Simulation summary

atom of sulfur adsorbed on OH- and H-functionalized Si(100)-2×1 (one of each on every dimer, OH groups aligned on the same side of the row), coverage 0.85 per nm² by r²SCAN+rVV10 (remark: a bond of the surface opens) -> shortest S(adsorbate)-Si(surface) bond length 2.16 Å
atomic S adsorbed on bare C54-TiSi2(001), coverage 0.64 per nm² by optB88-vdW (remark: the thin slab distorts; the surface is metastable, as it has a lower form) -> shortest S(adsorbate)-Si(surface) bond length 2.25 Å